According to DFT-r2SCAN, In3Rh2Ba3 [Cmcm] has a real part of the dielectric function at 633 nm of -4.1 and an ε″(633 nm) of 16.